DFT results

formula  system  method  bond length r(Li–Al) at the defect centre (64-site cell, one-point Brillouin-zone sampling) [Å]  average Al–Si bond length (4 bonds of the defect Al, 64-site supercell, single k-point) [Å]
diamond cubic Si  Li interstitial next to a substitutional Al impurity (Li_i–Al_Si), charge 0, C3v symmetry  PBEsol at r2SCAN's lattice  2.450  2.435